Mg3Cd5Se16 in P1 by HSE06 => calculated least direct gap 2.08 eV
ScAl(BO3)2 in R-3, temperature: 300 by Boltzmann equation in PET-MAD, on a structure that the potential relaxed and DFT didn't => mean lattice thermal conductivity at 300 K by the Boltzmann equation in a learned potential 19.43 W/(m K), lattice thermal conductivity in its best direction at 300 K by the Boltzmann equation in a learned potential 19.72 W/(m K), lattice thermal conductivity in its worst direction at 300 K by the Boltzmann equation in a learned potential 18.84 W/(m K), ratio of the best direction's lattice thermal conductivity to the worst's at 300 K by the Boltzmann equation in a learned potential 1.05, mean lattice thermal conductivity with one isotope of each element at 300 K by the Boltzmann equation in a learned potential 19.60 W/(m K), mean width of the phonons, as a share of their frequency, at 300 K by the Boltzmann equation in a learned potential 0.90 %
ZnBe3Se4 in P-43m, temperature: 300 by r2SCAN => lattice thermal conductivity in its best direction at 300 K by the Boltzmann equation in r2SCAN 28.09 W/(m K), mean lattice thermal conductivity with one isotope of each element at 300 K by the Boltzmann equation in r2SCAN 32.19 W/(m K), share of the heat-carrying phonons' scattering that is by four-phonon collisions at 300 K by the Boltzmann equation in r2SCAN 6.0 %, free path beyond which half of the heat is carried at 300 K by the Boltzmann equation in r2SCAN 159.9 nm, lattice thermal conductivity along a at 300 K by the Boltzmann equation in r2SCAN 28.09 W/(m K), lattice thermal conductivity along b at 300 K by the Boltzmann equation in r2SCAN 28.09 W/(m K)
TiGeO4 in P21212 by r2SCAN+rVV10 => density 5.31 g/cm³, energy above competing phases 43 meV/atom, cohesive energy 5.99 eV/atom